Calculated properties

DFT-r2SCAN run on BC2N (Pmm2), neutral C vacancy (next to 2 B and 2 C), 32-atom cell, from the pure elements (remark: doubtful: it includes the strain energy of another functional's geometry) finished: energy of formation = 5.67 eV